Computed values

At the MACE-MPA-0 (machine-learned potential) level, Al2PSb (P-4m2) shows a shear modulus (Hill average) of 34.45 GPa, a Young's modulus (Hill average) of 89.13 GPa, an elastic constant C11 of 122.0 GPa, an elastic constant C12 of 38.56 GPa, an elastic constant C13 of 56.19 GPa and an elastic constant C33 of 102.2 GPa.
At the MACE-MPA-0 (machine-learned potential) level, inverse perovskite Ba3OPb (Pm-3m, No. 221) shows a shear modulus (Hill average) of 20.26 GPa, a Young's modulus (Hill average) of 50.84 GPa, an elastic constant C11 of 61.14 GPa, an elastic constant C12 of 21.27 GPa, an elastic constant C44 of 20.48 GPa and a Poisson's ratio (Hill average) of 0.255.
According to SevenNet-l3i5+D3(BJ) (machine-learned potential), LaPb2TaO6 (R-3) has a shear modulus (Hill average) of 34.79 GPa, a Young's modulus (Hill average) of 93.61 GPa, an elastic constant C11 of 157.7 GPa, an elastic constant C12 of 98.31 GPa, an elastic constant C13 of 67.32 GPa and an elastic constant C33 of 137.9 GPa.
According to PBE, PbGe2Se3 (P-3m1) has a shear modulus (Hill average) of 37.03 GPa, a Young's modulus (Hill average) of 89.73 GPa, an elastic constant C11 of 96.91 GPa, an elastic constant C12 of 20.40 GPa, an elastic constant C13 of 35.95 GPa and an elastic constant C33 of 88.53 GPa.
According to PET-OMat-S (machine-learned potential), ordered Zr0.5Hf0.5Si2 (F222, No. 22) has a shear modulus (Hill average) of 83.93 GPa and a Young's modulus (Hill average) of 205.3 GPa.
At the PBEsol level, HgZnSeTe (R3m) shows a shear modulus (Hill average) of 18.79 GPa, a Young's modulus (Hill average) of 50.19 GPa, an elastic constant C11 of 80.08 GPa, an elastic constant C12 of 37.41 GPa, an elastic constant C13 of 33.64 GPa and an elastic constant C33 of 88.81 GPa.
At the SevenNet-0 (machine-learned potential) level, Co2NiAl6 (P-3m1) shows a shear modulus (Hill average) of 43.06 GPa, a Young's modulus (Hill average) of 116.5 GPa, an elastic constant C11 of 189.8 GPa, an elastic constant C12 of 103.2 GPa, an elastic constant C13 of 105.6 GPa and an elastic constant C33 of 182.8 GPa.
At the PET-OMat-S (machine-learned potential) level, MgCu2ZrO4 (magnesium copper zirconium oxide) (P-6m2, No. 187) shows a shear modulus (Hill average) of 18.71 GPa, a Young's modulus (Hill average) of 53.54 GPa, an elastic constant C11 of 149.8 GPa, an elastic constant C12 of 130.3 GPa, an elastic constant C13 of 92.14 GPa and an elastic constant C33 of 228.4 GPa.
According to optB88-vdW, diamond (carbon) has a shear modulus (Hill average) of 504.4 GPa, a Young's modulus (Hill average) of 1081 GPa, an elastic constant C11 of 1018 GPa, an elastic constant C12 of 121.6 GPa and an elastic constant C44 of 545.8 GPa. Experiment gives C (Fd-3m) a shear modulus of 530 GPa (diamond), a Young's modulus of 1141 GPa (diamond), a C11 of 1076.4 GPa (cubic, 298 K), a C12 of 125 GPa (diamond, 300 K) and a C44 of 576 GPa (diamond, 300 K).
At the PBEsol level, Hg6S5Se (P-4m2, No. 115) (remark: doubtful) shows a shear modulus (Hill average) of 14.38 GPa, a Young's modulus (Hill average) of 39.89 GPa, an elastic constant C11 of 84.70 GPa, an elastic constant C12 of 38.30 GPa, an elastic constant C13 of 53.43 GPa and an elastic constant C33 of 68.61 GPa.
According to PBE, ordered InP0.5As0.5 (R3m, No. 160) has a shear modulus (Hill average) of 26.95 GPa, a Young's modulus (Hill average) of 69.22 GPa, an elastic constant C11 of 93.98 GPa, an elastic constant C12 of 37.20 GPa, an elastic constant C13 of 28.85 GPa and an elastic constant C33 of 103.6 GPa.
At the PET-OMAD-S (machine-learned potential) level, Ti6ZnSn (P-6m2) shows a shear modulus (Hill average) of 64.69 GPa, a Young's modulus (Hill average) of 163.8 GPa, an elastic constant C11 of 200.1 GPa, an elastic constant C12 of 80.15 GPa, an elastic constant C13 of 70.84 GPa and an elastic constant C33 of 204.9 GPa.